First-principles data

At the WC level, bct Sn (space group I4/mmm, tetragonal) (input symmetry Immm) shows an electronic DOS in a window of about ±0.2 eV centered on the Fermi energy of 0.563 states/eV per atom and an avg. Fermi velocity v_F of 14.54 10⁵ m/s.